Calculated properties

Ba$_7$Lu$_3$Bi$_5$O$_{24}$ (No. 11) by r²SCAN => magnetization M 0.00 Bohr magnetons per atom
Mg$_2$Ti$_2$Se$_5$ (No. 1) by r²SCAN+rVV10 (remark: the magnetic order is undecided) => magnetization M 0.11 Bohr magnetons per atom
Sc$_3$O$_4$ (No. 164) by r²SCAN (remark: the magnetic order is undecided) => magnetization M 0.08 Bohr magnetons per atom
Sr$_5$O$_3$ (No. 129) by r²SCAN => magnetization M 0.00 Bohr magnetons per atom
TiCoZnSb2 (P21/m) by r²SCAN+rVV10 (remark: the magnetic order is undecided) => magnetization M 0.15 Bohr magnetons per atom
K$_5$SiN$_3$ (No. 11) by r²SCAN => magnetization M 0.00 Bohr magnetons per atom
Mg$_2$NbN$_3$ (No. 67) by r²SCAN => magnetization M 0.00 Bohr magnetons per atom
Sr$_3$MgGeP$_4$ (No. 62) by r²SCAN => magnetization M 0.00 Bohr magnetons per atom
SrI$_2$ (strontium iodide) (No. 61) by r²SCAN => magnetization M 0.00 Bohr magnetons per atom
Co$_4$Rh$_7$Zn$_2$Ga$_6$Ge (No. 123) by r²SCAN (remark: the magnetic order is undecided) => magnetization M 0.35 Bohr magnetons per atom
Pt$_2$TiGe (No. 25) by r²SCAN (remark: the magnetic order is undecided) => magnetization M 0.00 Bohr magnetons per atom
TiNb$_2$O$_5$ (No. 194) by r²SCAN+U => magnetization M 0.00 Bohr magnetons per atom